Calculated properties

Q: What does DFT (r2SCAN) give for the complex formed by a substitutional Sb impurity and interstitial O in Si (charge +1, C1 but nearly Cs symmetry, local vibrational mode: the highest of 2, an asymmetric Si-O-Si stretch)?
A: The fraction of the mode's kinetic energy localized on the defect's O atom is 0.80, the fractional contribution to the mode kinetic energy from a Si neighbour 1.60 Å away from the O of the defect is 0.11, the fractional contribution to the mode kinetic energy from a Si neighbour 1.62 Å away from the O of the defect is 0.08 and the angular deviation from ⟨111⟩ of the motion of the oxygen atom in the defect is 3 degrees.